DFT results

According to PET-OMat-S (machine-learned potential), Ir2Co3Si10 (R-3m, no. 166) has an E_form of -0.45 eV per atom. At the rVV10 level, WTi3Se5Te3 (P3m1, no. 156) shows an E_form of -0.64 eV per atom. According to GGA-PBEsol, Pb3Hg3Se2Te4 (P3m1, no. 156) has an E_form of -0.16 eV per atom. At the GGA-PBEsol level, YFe2 (Fd-3m, no. 227) shows an E_form of -0.10 eV per atom. At the GGA-PBEsol level, CGeSi (P3m1, no. 156) shows an E_form of 0.32 eV per atom. At the SevenNet-l3i5 (machine-learned potential) level, HfZr2N3 (C2/c, no. 15) shows an E_form of -1.75 eV per atom. According to GGA-PBEsol, Zr4SiGe3 (Pmm2, no. 25) has an E_form of -0.59 eV per atom. At the LDA level, Rb4RuS4 (P-43m) (remark: doubtful: it includes the strain energy of another functional's geometry) shows an E_form of -0.79 eV per atom.